Computed values

According to PET-OMat-S (machine-learned potential), nickel on the ruthenium site in tetragonal MgRuFeP$_2$ [I$\bar{4}$m2] (1 out of 5) has a substitution energy of 0.30 eV. According to PET-MAD-S 1.6 (machine-learned potential), I substituting for S in HfSnS2Te2 [P-3m1] (1 in 8) (remark: doubtful: it includes the strain energy of another functional's geometry) has a substitution energy of 0.38 eV. According to DFT-HSE06, Zr substituting for Ti in TiGaAl [I41/amd] (1 in 8) has a substitution energy of -0.20 eV. At the rVV10 level, bromine on the selenium site in 2H-niobium diselenide (1 out of 16) shows a substitution energy of -0.85 eV. At the SOGGA11 level, platinum on the silver site (14-fold site) in tetragonal Sc$_4$ZrAg$_3$ [P4/mmm] (1 out of 12) (remark: doubtful: it includes the strain energy of another functional's geometry) shows a substitution energy of -2.07 eV. According to DFT-HSE06, In substituting for Sn (6-fold site) in Sn4SbP2 [R-3m] (1 in 16) (remark: doubtful: it includes the strain energy of another functional's geometry) has a substitution energy of -0.15 eV. At the rev-vdW-DF2 level, Ti substituting for Al (next to 6 Al and 8 Ru) in Ru2Al3 [I4/mmm] (1 in 15) (remark: doubtful: it includes the strain energy of another functional's geometry) shows a substitution energy of -0.44 eV. According to DFT-HSE06, Bi substituting for Sn in MgCu2SnSe4 [I-4] (1 in 4) (remark: doubtful: it includes the strain energy of another functional's geometry) has a substitution energy of 1.37 eV. According to PET-OMat-S (machine-learned potential), copper on the magnesium site (next to 3 Ga, 2 Mg and 3 Zn) in hexagonal Mg$_{10}$Zn$_3$Ga$_3$ [P$\bar{6}$2m] (1 out of 20) has a substitution energy of -0.05 eV. At the DFT-r2SCAN level, titanium on the calcium site (site 1 of 3) in monoclinic Ca$_6$Si$_2$O [P2$_1$/c] (1 out of 24) shows a substitution energy of 1.50 eV. According to DFT-r2SCAN, titanium on the hafnium site in cubic ordered Hf$_{0.5}$Zr$_{0.5}$V$_2$ [F$\bar{4}$3m] (1 out of 4) has a substitution energy of 0.15 eV. At the r2SCAN+rVV10 level, scandium on the tellurium site (site 1 of 3) in monoclinic arsenic telluride (1 out of 18) shows a substitution energy of -0.76 eV. According to DFT-r2SCAN, carbon on the nitrogen site in tetragonal ZrTa$_2$N [P4/nmm] (1 out of 8) has a substitution energy of 1.49 eV. At the r2SCAN+rVV10 level, Ag substituting for Ca in CaLa2Se4 [P2/m] (1 in 4) shows a substitution energy of 5.31 eV. At the r2SCAN+SOC level, zirconium on the calcium site in tetragonal Ca$_2$Pd$_3$AuAl$_4$ [P$\bar{4}$m2] (1 out of 8) (remark: doubtful: it includes the strain energy of another functional's geometry) shows a substitution energy of 0.65 eV. According to AM05, arsenic on the phosphorus site in a sheet of RhPCl$_2$ (1 out of 9) (remark: doubtful: it includes the strain energy of another functional's geometry) has a substitution energy of 0.82 eV.